First-principles data

PBEsol run on V4Mo3Mn (space group P4/mmm) finished: enthalpy of formation = -0.1 eV per atom
PBEsol run on TiSe (space group P63/mmc), on the lattice of TiPo finished: lowest Γ-point phonon frequency excluding acoustic modes (imaginary reported as negative) = -67.24 cm^-1
PBEsol run on trigonal HfV3Ga2C2 (space group P3m1, #156) finished: enthalpy of formation = -0.6 eV per atom
r²SCAN run on B3AlAs4 (space group Amm2) finished: lowest Γ-point phonon frequency excluding acoustic modes (imaginary reported as negative) = 90.07 cm^-1